Simulation summary

Calculations on neutral V(Be) in Be13Ho (Fm-3c, #226) (Wyck. 8b, frac. coords. 0 0 0, Be-rich environment) with r²SCAN yield an unrelaxed E_form of 1.02 eV. With r²SCAN, we obtain for neutral V(C) in CCo3Ta3 (Fd-3m, #227) (C-rich growth conditions) an unrelaxed E_form of 1.82 eV and a net magnetic moment change Δμ of 0.0 Bohr magnetons.